DFT results

1. InGaZnO₄ (amorphous), O atom (bonded to 2 In and 1 Ga; to 3 In and 1 Ga without the defect; 2.49 Å from the defect) at an O vacancy (charge 0; the missing O was bonded to 3 In and 1 Ga; nearest metals In at 1.7 Å, In at 2.2 Å, Ga at 2.2 Å, In at 2.3 Å and Ga at 3.5 Å): DFT (r2SCAN) (remark: not checked against measurements; a learned potential made the glass; it may ionize in a larger cell; with the core hole its sign may differ) initial-state O 1s core-level shift (CLS) from the mean O binding energy in the defect-free film -0.37 eV, O 1s binding energy shift in the initial-state approximation, relative to the same atom without the defect 0.19 eV